1. r-TiO<sub>2</sub> (rutile phase), pseudomorphic (111) layer, equibiaxial strain -1%, crystal symmetry C2/m: GGA-PBEsol (remark: not checked against measurements; its symmetry isn't settled) strain energy relative to the stress-free cell 7.9 meV per formula unit, mean in-plane stress (positive if tensile) -4.2 GPa